rhombohedral Pt₃CuAl₄ (space group R3, No. 146), Sn replacing Al (Sn_{Al}) (next to 1 Cu and 6 Pt), x_Sn = 25%
functional: r2SCAN+rVV10+SOC
density of electronic states g(E) within roughly 0.4 eV on either side of the Fermi level: 0.271 states/eV per atom

NbWSi4 (space group P-1)
functional: DFT (r2SCAN)
density of electronic states g(E) within roughly 0.4 eV on either side of the Fermi level: 0.243 states/eV per atom
G_VRH: 172.4 GPa
isotropic Young's modulus in the Voigt–Reuss–Hill (VRH) scheme: 403.7 GPa
ν_H: 0.171
longitudinal acoustic velocity (polycrystalline average): 7.514 km/s
aggregate shear-wave velocity V_S: 4.734 km/s